Simulation summary

Ba2HgO2Cl2 (C2/m), (001) surface, against: GaAs / band alignment in DD-RSH-CAM (as a correction to r²SCAN+rVV10) / electron injection barrier from GaAs (DD-RSH-CAM): 2.92 eV / DD-RSH-CAM barrier height Φh for holes coming from GaAs: 2.26 eV / minimum carrier injection barrier from GaAs (DD-RSH-CAM): 2.26 eV